Simulation summary

| Compound | System | Theory | Remark | Result |
|---|---|---|---|---|
| amorphous HfO2 with 6.7 OH per nm² | reaction [C3H7O]* + HfCl4 → Cl* + [C3H7O]HfCl3 at a full inhibitor layer of isopropanol (bound by iPrOH + OH* → C3H7O* + H2O; 5.0 per nm²), 1.19 nm² cell, gas at 10 Pa | transition-state theory on optB88-vdW//r2SCAN+rVV10 | not checked against measurements; one patch of a glass that a learned potential made; other bonds change too; with estimated vibrations | log10 of the rate constant of desorption of the gaseous product in s⁻¹ (250 °C) 11.1 |
| clean TiN(100) surface | reaction MoO2Cl2 → MoO2Cl* + Cl* at a full inhibitor layer of methanesulfonic acid (bound by MeSO3H → CH3SO3* + ½ H2; 5.6 per nm²), A = 1.78 nm², P = 10 Pa | transition-state theory on optB88-vdW//r2SCAN+rVV10 | not checked against measurements; from a constrained structure, not a true saddle; its electronic state is in doubt; the final products' energy is unknown; with estimated vibrations | log10 of the net rate per site in s⁻¹, ignoring competing reactions (250 °C) -46.1; log10 of the net rate per site in s⁻¹, ignoring competing reactions (400 °C) -36.3; log10 of the net rate per site in s⁻¹, ignoring competing reactions (550 °C) -30.0 |
| a-SiO2 with a surface OH coverage of 4.1 per nm² | tris(methylcyclopentadienyl)yttrium adsorbed, 1.45 nm² supercell | HSE06-D3(BJ)//r2SCAN+rVV10 | not checked against measurements; one patch of a glass that a learned potential made; the slab has a lower form | molecular adsorption energy (negative if bound) -1.43 eV |
| bare tungsten(110) | reaction AlMe2(OiPr) → AlMe(OiPr)* + Me* (AlMe2(OiPr) = isopropoxodimethylaluminium) at a full inhibitor layer of butanethiol (bound by BuSH → C4H9S* + ½ H2; 6.1 per nm²), A = 1.48 nm², P = 10 Pa | transition-state theory on r2SCAN+rVV10 | not checked against measurements; a higher saddle may lie on the way; from a constrained structure, not a true saddle; the inhibitors move aside, over an unknown barrier; the product can fall back, so it assumes a further step that takes 1 s; with estimated vibrations | log10 of the net rate per site in s⁻¹, ignoring competing reactions (150 °C) -43.5; log10 of the net rate per site in s⁻¹, ignoring competing reactions (250 °C) -38.2; log10 of the net rate per site in s⁻¹, ignoring competing reactions (350 °C) -34.6 |